Simulation summary

rhombohedral GeSn₆C (R3m, No. 160) (under an applied pressure of 2 GPa) was studied in PET-OMat-S (machine-learned potential), where its volume per atom equals 29 Å³ per atom.
MgCd3Hf4N8 (C2) was studied in r2SCAN meta-GGA, where its volume per atom equals 15 Å³ per atom.
Within HSE06 hybrid DFT, trigonal LuZrSbO₆ (P312, No. 149) is found to have a theoretical direct band gap of 4.806 eV.
Within r2SCAN meta-GGA, rhombohedral VMnCo₄Ga₂ (R3̄m, No. 166) is found to have a DOS near E_F (about ±0.4 eV) of 0.566 states/eV per atom, a spin polarization near E_F of 28.64 % and a maximum atom-resolved spin moment of 3.308 μB.
monoclinic BaSr₃Y₂O₆ (C2, No. 5) was studied in DFT (PBEsol), where its DOS near E_F (about ±0.4 eV) equals 0.233 states/eV per atom.
Within MACE-MPA-0 (machine-learned potential), tetragonal Mg₂PdAl (P4/mmm, No. 123) (ε_[100] = -3.6%, uniaxial) is found to have a volume per atom of 17 Å³ per atom.
Within DFT (PBEsol), rhombohedral MoPt₄ (R3̄m, No. 166) is found to have a lowest optical phonon frequency at Γ (imaginary shown as negative) of 43.38 cm^-1.
Within DFT (PBEsol), monoclinic PdPtBi₂O₈ (P2/m, No. 10) (ε_biax = -0.5% in the (100) plane) (remark: doubtful: the cells may differ in a second way, such as a distortion that only some of them made, so their differences needn't come from the stated change) is found to have a DOS near E_F (about ±0.4 eV) of 0.408 states/eV per atom, a strain-induced change in total energy of 0.653 meV/atom and a half-trace of the in-plane stress tensor (compression negative) of -0.786 GPa.